Simulation summary

L12 AgAu3 (Pm-3m) by DFT (LDA) (remark: doubtful: it includes the strain energy of another functional's geometry) => mixing enthalpy (reference states: Au and Ag, both in space group Fm$\bar{3}$m) -50.13 meV atom⁻¹
Cu3Au-type Ag$_{3}$Au by DFT-r2SCAN (remark: doubtful: it includes the strain energy of another functional's geometry) => mixing enthalpy (reference states: Au and Ag, both in space group Fm$\bar{3}$m) -61.41 meV atom⁻¹